Calculated properties

Task: estimate the LAK result for a 2D sheet of GeSe (uniaxially strained in-plane by +0.8%, normal to a shortest lattice vector).
Answer: elastic strain energy 0.396 meV/atom and 2D uniaxial stress σ (positive in tension) 0.278 N/m

Task: estimate the DFT (PBE) result for lead selenide (PbSe) [P6₃/mmc, hexagonal].
Answer: electron band mass 0.23 m_0
Experiment gives PbSe (NaCl type, Fm-3m) an electron mass of 0.3 m_e (300 K, density-of-states).

Task: estimate the PBE+D3(BJ) result for TaReSe4 [P-6m2] (at 1 GPa).
Answer: unit cell dimension a 3.370 Å, cell parameter along the c axis 12.16 Å, volumetric mass density 9.485 g/cm3, nearest-neighbor distance averaged over all atoms 2.549 Å, distance from selenium to the closest atom in its first coordination shell 2.518 Å and longest Se–neighbour distance in the first coordination sphere 2.581 Å

Task: estimate the DFT-LDA result for YIr2Si2 [I4/mmm] (at 9 GPa).
Answer: density of states within about 0.2 eV of the Fermi energy 0.334 states/eV per atom